We ran DFT-PBEsol on the band of the Hf-O stretch of O bonded to Hf and three Zr (mixed with the Zr-O stretch of O bonded to Hf and three Zr; Zr-O stretch of O bonded to Hf and Zr; one mode per cell) at the reacting site before the step O-HfCl3* + H2O → O-HfCl2(OH)* + HCl (earlier: HfCl4 binds at O-H and loses Cl as HCl) on hydroxylated m-ZrO<sub>2</sub>(-111) (4.5 μ-OH per nm²) (computational cell 1.3 nm² in area) (remark: not checked against measurements; less sure, as it couples to atoms that were held) and found that its infrared intensity per cell for polarization perpendicular to the surface is 50 km/mol.